First-principles data

Calculations on an O atom (bonded to 1 Ga and 3 Zn; 3.39 Å from the defect) at an O vacancy with one H 2.8 Å away (charge -1; as H on metal; the missing O was bonded to 3 Ga; the metals nearest to the vacant site are Ga at 1.5 Å, Ga at 1.6 Å, Ga at 2.5 Å, Zn at 3.3 Å and Zn at 3.7 Å) in amorphous Ga-Zn mixed oxide with a molar Ga-to-Zn ratio of 1:2 with r²SCAN (remark: not checked against measurements; a learned potential made the glass; metals trap two of the electrons, and in HSE06 such forms are almost never as stable as charge +1; without the cell's charged background, about 0.2 eV higher per unit of positive charge; with the core hole its sign may differ) yield an initial-state ΔBE(O 1s) vs. the O mean in the defect-free film of 0.40 eV and an initial-state O 1s core-level binding energy shift relative to the same atom in the defect-free structure of 0.21 eV.
Calculations on the ligand transfer F* + BBr3 → Br* + BFBr2, which hands Br to a top Zn atom (originally bonded to 5 F) on ZnF2 (110) surface (1.65 nm² cell) with ωB97M-V//r²SCAN+rVV10 (remark: not checked against measurements; the product has a lower form) yield an energy of the separated products relative to the separated reactants of -0.68 eV and a ΔE_des of the gaseous product of 0.64 eV.
With ωB97M-V//ωB97X-D3(BJ), we obtain for gaseous Fe(cod)⁻ (quartet, anion of: (1,5-cyclooctadiene)iron) (remark: the doublet is spin-contaminated, so the true gap may differ much; a ground state's spin is unsure; spin-contaminated; more diffuse functions might bind the anion more) a doublet-state electronic energy with respect to the quartet state of 0.02 eV.
With rev-vdW-DF2, we obtain for the reaction SiH3CH3* → CH3* + SiH3* on Co/Si-terminated CoSi(100) precovered with 6.8 CH3 per nm² (1.17 nm² cell) (remark: not checked against measurements; the layer rearranges into a higher form than its reference, and a lower one may exist) a ΔE of reaction with adsorbates at infinite separation of 0.50 eV.
Calculations on ZnO (wurtzite), Na content 25% and Al content 25% of cation sites (stress-free, one quasi-random Zn24Na12Al12O48 cell, lowest unconstrained path found for polarization reversal in 48 formula units) with LDA (remark: not checked against measurements) yield a polarization switching barrier of 23.9 meV per formula unit.
Calculations on interstitial Ir in amorphous CaMgSi2O6 (charge +3, mean over cells' lowest sites) with r²SCAN (remark: this method missed its lab check; a learned potential made the glass) yield a nearest-neighbour distance from Ir of 2.04 Å.
With HSE06-D3(BJ)//r²SCAN+rVV10, we obtain for the etch step *Al + *OH + HBr(g) → *Al-Br + H2O(g) (HBr turning OH into H2O) on hydroxylated alpha-phase Al2O3(0001) carrying 5.1 on-top OH and 5.1 bridging OH per nm² (1.37 nm² cell) (remark: not checked against measurements; a better way to the gas may need less; other bonds change too) a desorption energy E_des of the volatile product of 0.90 eV.
With HSE06 ΔSCF on r²SCAN+rVV10 geometries, we obtain for a surface Hf atom (bonded to 6 O and H; 1.4 Å below the adsorbate-free surface's top heavy atom) beside intact adsorbed SiH3(NiPr2) on clean monoclinic HfO2(-111) slab (coverage 0.76 per nm²) (remark: its lab check passed, but had no case like this; at best metastable, as a reacted form is lower; less sure for a transition metal in a compound) an EB(Hf 4f7/2) − EB(substrate Hf 4f7/2) of 0.01 eV.